First-principles data

hexagonal Cu5Sc [P6/mmm] | PBEsol | electronic DOS in a window of about ±0.4 eV centered on the Fermi energy 0.576 states/eV per atom
tetragonal InRhHf4 [P4/mmm], (110) surface, film thickness 6.8 Å | PBEsol | surface energy σ 1.9 J m-2
monoclinic La2Be2O5 [C2/c], N_O (site 3 of 4), site fraction 1/20 | r2SCAN+D3(BJ) | net μ_spin per cell 1 Bohr magnetons | largest single-site spin moment (m_max) 0.542 Bohr magnetons
orthorhombic Ru2ScCP [Cmcm] | PBEsol+DMFT | long-time d-shell moment in the paramagnet (maximum over sites) 0.062 Bohr magnetons | largest instantaneous d-electron local moment 1.481 Bohr magnetons | quasiparticle mass enhancement 1.081
monoclinic Ge5Si2C [Cm] | GFN1-xTB (tight binding) | electronic DOS in a window of about ±0.4 eV centered on the Fermi energy 0.093 states/eV per atom
monoclinic Al7Ag2CaSr2 [C2/m], Zn_Al (6-fold site), site fraction 1/21 | r2SCAN | substitution energy E_sub 0.2 eV
HgZn2S2Te [P3m1] | r2SCAN | length of lattice vector a 4.113 angstrom | c-axis lattice parameter 10.09 angstrom
monoclinic HfGe3O8 [C2/m], H_i^0, 36-atom supercell, elemental reference states | vdW-DF2 (remark: doubtful: it includes the strain energy of another functional's geometry) | ΔEf 1.9 eV
YNi4Sb2 [P42/mnm], (100) surface, 11.1 Å film | r2SCAN+rVV10 | calculated E_gap 0.0 eV
rhombohedral Al2Co3Ti2 [R3m], (11-20) surface, film thickness 6.9 Å | r2SCAN (remark: doubtful) | ⟨dNN⟩ 2.358 angstrom | film thickness (nucleus to nucleus) 6.079 angstrom | shortest interatomic distance 2.214 angstrom
GaTi2C MAX phase [P6_3/mmc], Cl_C, site fraction 1/8 | r2SCAN (remark: doubtful) | substitution energy E_sub 1.7 eV
orthorhombic Ga2BaSi2 [Cmcm] | MACE-MPA-0 (machine-learned potential) (remark: without LO-TO splitting) | top zone-centre optical mode 344 cm⁻¹
Pb3SnSe4 [C2/m], (010) surface, 4.3 Å film | HISS+SOC | calculated E_gap 1.8 eV
cubic Zn2TiMg [Fm-3m], (110) surface, film thickness 4.5 Å | LDA | calculated E_gap 0.0 eV
monoclinic BiO2 [C2/c], (001) surface, film thickness 9.3 Å | r2SCAN | ⟨dNN⟩ 2.089 angstrom | film thickness (nucleus to nucleus) 8.624 angstrom | shortest interatomic distance 2.051 angstrom
ScPtAg [P4/nmm], (001) surface, 8.7 Å film | r2SCAN | electronic DOS in a window of about ±0.2 eV centered on the Fermi energy 0.630 states/eV per atom